Q: What does DFT-r2SCAN give for CaY3Se4 [I4/mmm, #139]?
A: The real relative permittivity (n² − k²) at 633 nm is -3.1 and the ε″(633 nm) is 1.4.